According to r²SCAN, Y5P4Se (Immm) has an ε2 at 3 eV excluding the intraband (Drude) term of 8.5 and an ε2 at 5 eV excluding the intraband (Drude) term of 8.7.
At the r²SCAN level, BaPd6Ge4 (P-6m2, no. 187) shows an ε2 at 0.5 eV excluding the intraband (Drude) term of 64, an ε2 at 0.75 eV excluding the intraband (Drude) term of 56, an ε2 at 1 eV excluding the intraband (Drude) term of 47, an ε2 at 1.25 eV excluding the intraband (Drude) term of 29, an ε2 at 1.5 eV excluding the intraband (Drude) term of 17 and an ε2 at 2 eV excluding the intraband (Drude) term of 14.
At the r²SCAN level, CaGe3 (I4/mmm, no. 139) shows an ε2 at 0.5 eV excluding the intraband (Drude) term of 174, an ε2 at 0.75 eV excluding the intraband (Drude) term of 66, an ε2 at 1 eV excluding the intraband (Drude) term of 44, an ε2 at 1.25 eV excluding the intraband (Drude) term of 36, an ε2 at 1.5 eV excluding the intraband (Drude) term of 27 and an ε2 at 2 eV excluding the intraband (Drude) term of 18.
According to r²SCAN, MgNi4As2 (P42/mnm) has an ε2 at 0.5 eV excluding the intraband (Drude) term of 104, an ε2 at 0.75 eV excluding the intraband (Drude) term of 62, an ε2 at 1 eV excluding the intraband (Drude) term of 49, an ε2 at 1.25 eV excluding the intraband (Drude) term of 27, an ε2 at 1.5 eV excluding the intraband (Drude) term of 19 and an ε2 at 2 eV excluding the intraband (Drude) term of 14.
At the r2SCAN+rVV10 level, SrLa2AlO (P4/mmm) shows an ε2 at 3 eV excluding the intraband (Drude) term of 6.9 and an ε2 at 5 eV excluding the intraband (Drude) term of 5.0.
At the r²SCAN level, Mo2Zn9Al3 (P-3m1, no. 164) shows an ε2 at 3 eV excluding the intraband (Drude) term of 21 and an ε2 at 5 eV excluding the intraband (Drude) term of 9.9.
According to r²SCAN, Sc2TiZn6 (P6/mmm, no. 191) has an ε2 at 3 eV excluding the intraband (Drude) term of 8.3 and an ε2 at 5 eV excluding the intraband (Drude) term of 14.
According to r²SCAN, HfTa5W6 (Immm, no. 71) has an ε2 at 0.5 eV excluding the intraband (Drude) term of 44, an ε2 at 0.75 eV excluding the intraband (Drude) term of 19, an ε2 at 1 eV excluding the intraband (Drude) term of 17, an ε2 at 1.25 eV excluding the intraband (Drude) term of 20, an ε2 at 1.5 eV excluding the intraband (Drude) term of 21 and an ε2 at 2 eV excluding the intraband (Drude) term of 13.
According to r²SCAN, CsPd2Hg (R-3m, no. 166) has an ε2 at 0.5 eV excluding the intraband (Drude) term of 8.6, an ε2 at 0.75 eV excluding the intraband (Drude) term of 4.2, an ε2 at 1 eV excluding the intraband (Drude) term of 5.3, an ε2 at 1.25 eV excluding the intraband (Drude) term of 6.3, an ε2 at 1.5 eV excluding the intraband (Drude) term of 6.1 and an ε2 at 2 eV excluding the intraband (Drude) term of 6.9.
According to r²SCAN, Hf2FeCo (P4/mmm, no. 123) has an ε2 at 3 eV excluding the intraband (Drude) term of 18 and an ε2 at 5 eV excluding the intraband (Drude) term of 11.
According to r²SCAN, ScCo2GeC (Cmcm, no. 63) has an ε2 at 3 eV excluding the intraband (Drude) term of 12 and an ε2 at 5 eV excluding the intraband (Drude) term of 8.9.
According to r2SCAN+rVV10, ZnInSnSe4 (Imma, no. 74) has an ε2 at 0.5 eV excluding the intraband (Drude) term of 0.48, an ε2 at 0.75 eV excluding the intraband (Drude) term of 0.34, an ε2 at 1 eV excluding the intraband (Drude) term of 1.2, an ε2 at 1.25 eV excluding the intraband (Drude) term of 1.3, an ε2 at 1.5 eV excluding the intraband (Drude) term of 1.5 and an ε2 at 2 eV excluding the intraband (Drude) term of 2.3.